A free-standing 1.1 nm thick (100) film of copper dialuminide (CuAl2) in No. 140 (11 atomic planes, both surfaces truncated at the Al plane 1.09 Å above the next Al plane, ordered array of 3.5 Cl adatoms per nm² on the upper surface, current in the [001] direction at 300 K) was studied in RPBE on rescaled r2SCAN geometries (remark: not checked against measurements; partly reconstructed from the ideal cut), where its width-normalized ballistic conductance equals 12.4 G₀/nm, its ballistic conductance per unit cross-sectional area equals 0.857 ×10¹⁵ S/m², its conductance per unit cross section relative to bulk in the ballistic limit equals 0.759, its σ/σ_bulk (same constant τ) equals 0.597 and its ballistic conductance normalized to the clean-film value in the same crystallographic direction equals 0.857. A free-standing 1.17 nm thick (111) film of hafnium nitride (HfN) in No. 225 (thickness 9 atomic layers, two Hf-terminated surfaces, T = 300 K, I ∥ [1-21]) was studied in RPBE on rescaled r2SCAN geometries (remark: not checked against measurements; functionals differ widely on its moments), where its Sharvin conductance per width G_Sh/W at a Fermi-level offset of -0.2 eV equals 11.4 G₀/nm, its Sharvin conductance per width G_Sh/W at a Fermi-level offset of -0.1 eV equals 10.5 G₀/nm, its Sharvin conductance per width G_Sh/W at a Fermi-level offset of +0.1 eV equals 9.48 G₀/nm and its Sharvin conductance per width G_Sh/W at a Fermi-level offset of +0.2 eV equals 10.5 G₀/nm. A free-standing 1.12 nm thick (110) film of Mo3Si in Pm-3n (13 atomic layers, both faces Si-terminated, 300 K, current along [001]) was studied in RPBE on rescaled r2SCAN geometries (remark: not checked against measurements), where its Sharvin conductance per width G_Sh/W at a Fermi-level offset of -0.2 eV equals 7.15 G₀/nm, its Sharvin conductance per width G_Sh/W at a Fermi-level offset of -0.1 eV equals 6.72 G₀/nm, its Sharvin conductance per width G_Sh/W at a Fermi-level offset of +0.1 eV equals 9.29 G₀/nm and its Sharvin conductance per width G_Sh/W at a Fermi-level offset of +0.2 eV equals 9.72 G₀/nm. Within RPBE on rescaled r2SCAN geometries, a free-standing 0.71 nm thick (111) film of silver (Ag) in No. 225 (slab of 3 atomic layers, ordered Cl adlayer (6.9 atoms/nm²) on the top surface, 300 K, transport along [10-1]) (remark: not checked against measurements; the adsorbed atoms are so close that they probably repel and overlap) is found to have a width-normalized ballistic conductance of 5.79 G₀/nm, a ballistic conductance per unit cross-sectional area of 0.616 ×10¹⁵ S/m², a conductance per unit cross section relative to bulk in the ballistic limit of 0.711, a σ/σ_bulk (same constant τ) of 0.465 and a ballistic conductance normalized to the clean-film value in the same crystallographic direction of 0.679.